Calculated properties

At the LAK on r2SCAN geometries level, an O atom (bonded to 1 Ga and 2 Zn; 3.45 Å from the defect) at interstitial H (charge +1; as a hydroxyl; nearest metals Zn at 2.4 Å, Zn at 2.4 Å, Ga at 2.7 Å, In at 2.9 Å and Zn at 3.4 Å) in amorphous InGaZnO4 of low density (4.75 g/cm³) (remark: such values missed their lab check; a learned potential made the glass) shows a ¹⁷O quadrupole coupling constant (C_Q) of 4.48 MHz.